Computed values

formula  system  functional  remark  ground-state QTAIM charge of O [e]  Bader charge on core-ionised O, counting the hole's positive charge [e]
hydroxylated α-cristobalite SiO2(101) (single silanols, 4.9 OH/nm²)  surface O atom (bonded to H and Si, and to Mg of the adsorbate; level with the adsorbate-free surface's top heavy atom) beside the adsorbed product of the step O-Mg(EtCp)* + O3 → O-Mg(EtCpO3)* (earlier: Mg(EtCp)2 binds at O-H and loses EtCp as EtCpH), at a coverage of 0.61/nm²  r²SCAN on r²SCAN+rVV10 geometries  the product may have lower forms  -1.46  -1.02